DFT results

Compound  System  Theory  Remark  Vertical level above valence band of 4H-SiC (charge -1 to -2) [eV]  Relaxation energy after the vertical transition (charge -1 to -2) [eV]  Vertical level above valence band of 4H-SiC (charge -2 to -1) [eV]  Relaxation energy after the vertical transition (charge -2 to -1) [eV]  Mass-weighted displacement ΔQ between the charge states (-1/-2) [amu^½ Å]
near-interface V_C at SiO2/4H-SiC(1-100)  in 4H-SiC, d = 2.0 Å from interface 1, site CN = 4 (Si)  HSE  one site in one model; a metastable level; this method missed its lab check; includes rebonding  3.69  0.81  2.25  0.63  3.7